Formula & Space group & Case & Method & Remark & Result \\
\hline
CoH(PF3)4 adsorbed on Co/Si-terminated CoSi(100) precovered with 20.5 Co per nm² & - & 1.56 nm² cell & optB88-vdW//rev-vdW-DF2 & the same calculation in rev-vdW-DF2 missed its lab check on clean surfaces; it may split as it lands & adsorption energy (negative if bound) -1.04 eV \\
(110)-oriented ZnF2 surface & - & reaction Zn(CH3COO)2* → Zn vacancy + Zn(CH3COO)2(g) at a top Zn atom (originally bonded to 5 F), 1.65 nm² cell & ωB97M-V//r2SCAN+rVV10 & not checked against measurements; a state may be metastable & desorption energy of the etch product 4.36 eV \\
amorphous phase of In-Ga-Zn-O with 1:3:2 cation stoichiometry & - & Ga atom (with a share of the trapped electrons; neighbours O at 1.86, 1.87 and 1.89 Å; nearest metal In at 2.54 Å; 3.36 Å from the defect) at interstitial H (charge -1; as a hydroxyl; nearest metals Ga at 2.4 Å, Ga at 2.7 Å, Ga at 2.7 Å, In at 2.7 Å and In at 2.8 Å) & r2SCAN & not checked against measurements; a learned potential made the glass; metals trap two of the electrons, and in HSE06 such forms are almost never as stable as charge +1; without the cell's charged background, about 0.2 eV higher per unit of positive charge; with the core hole its sign may differ & initial-state Ga 1s binding-energy shift (relative to its element's mean in the defect-free film) 0.11 eV; initial-state Ga 1s binding-energy shift (relative to the same atom without the defect) 0.29 eV \\
rearranged form of fluorinated wurtzite ZnO(10-10), with F & - & recoil ejection of F from the surface, kick 25° from the outward normal at a random open azimuth to the F atom, which has 2 F-Zn bonds to the surface and is outermost, 1.34 nm² cell at 0 K & HSE06 on r2SCAN geometries & not checked against measurements & frozen-atom removal energy (to take neutral F far away with every atom frozen) 5.47 eV \\
MoI4* → MoI3* + I* on the Si-terminated Mo3Si(110) surface with 3.7 N(CH3)2/nm² preadsorbed & - & 1.35 nm² cell & rev-vdW-DF2 & this method missed its lab check on clean surfaces' barriers; the layer rearranges into a higher form than its reference, and a lower one may exist; the barrier may be too high, as the path starts above the reactants' lowest state; the search may have missed a lower arrangement of the layer & activation barrier from the adsorbed reactant 1.14 eV \\
Pd_3 on bare Ge(100)-p(2×2) with tilted (buckled) dimers & - & lowest form found, including any reaction with the surface & rev-vdW-DF2 & the same calculation in r2SCAN+rVV10 missed its lab check; an atom lies within the surface; the lowest form lies wholly beneath the top layer; it reacts with the surface, and a lower structure may well be missing & binding energy per atom against isolated adatoms (positive if bound) -0.02 eV; energy per atom relative to the bulk metal -0.09 eV; binding energy per atom against free atoms (positive if bound) 4.12 eV \\
NbAl3 & I4/mmm, tetragonal & vacancy-mediated zirconium diffusion, on Al's site, paired with a vacancy of Al & r2SCAN & not checked against measurements & solute-vacancy binding energy (positive if they attract) 0.18 eV \\
product-side complex in the gas-phase protolytic ligand exchange NbHF4 + H2 → NbH2F3 + HF & - & singlet & PBE0-D3(BJ)//ωB97X-D3(BJ) & not checked against measurements & enthalpy at 298 K relative to the separated reactants 128.5 kJ/mol \\
ordered Hf0.5Zr0.5O2 & P-1, triclinic & scandium substituting for hafnium, an ordered alloy & r2SCAN & this charge state isn't settled & distance from the Sc atom to its nearest neighbour, O (charge +2) 2.07 Å; displacement of the Sc atom from the lattice site (charge +2) 0.33 Å \\
the reaction HCOOH* → HCO* + OH* on Mo(110) precovered with 7.1 CO per nm² & - & 1.12 nm² cell & harmonic transition-state theory on RPBE//rev-vdW-DF2 & the layer rearranges into a higher form than its reference, and a lower one may exist & log10 of the backward rate constant in s⁻¹ (300 °C, per site at unit coverages) 2.4 \\
amorphous In-Ga-Zn oxide (In:Ga:Zn = 2:1:2) & - & Zn atom (bonded to 5 O; 2.50 Å from the defect) at interstitial H (charge -1; as a hydroxyl; nearest metals Zn at 2.4 Å, Zn at 2.5 Å, In at 2.7 Å, In at 2.9 Å and In at 3.0 Å) & r2SCAN & not checked against measurements; a learned potential made the glass; it may ionize in a larger cell; metals trap two of the electrons, and in HSE06 such forms are almost never as stable as charge +1; includes a lasting rearrangement of the glass; without the cell's charged background, about 0.2 eV higher per unit of positive charge; with the core hole its sign may differ & initial-state Zn 1s binding-energy shift (relative to its element's mean in the defect-free film) -0.47 eV; initial-state Zn 1s binding-energy shift (relative to the same atom without the defect) -0.24 eV \\
third transition state in the aqueous cleavage of the Si-O bond of SiF3-OSi(NH2)3 (a cluster model of silicon oxynitride) by H3PO4 & - & 3 further explicit waters, etchant at 1 mol/L, associative path; at this point: 2 H transfers & ωB97M-V/SMD//B3LYP-D4 & - & Si-O Wiberg bond order (bond to the leaving group) 0.51; intrinsic atomic orbital charge on the central Si 1.92 e; intrinsic atomic orbital charge on the leaving O -0.99 e \\